Computed values

LAK on r²SCAN geometries predicts that an O atom (bonded to 2 In and 1 Ga; 2.99 Å from the defect) at an O vacancy (charge +2; the missing O was bonded to 1 In, 1 Ga and 1 Zn; nearest metals In at 2.4 Å, Zn at 2.5 Å, Ga at 3.0 Å, Ga at 3.4 Å and Zn at 3.8 Å) in low-density amorphous InGaZnO₄ (4.75 g/cm³) (remark: such values missed their lab check; a learned potential made the glass; includes a lasting rearrangement of the glass) has a quadrupole coupling C_Q of ¹⁷O of 4.59 MHz.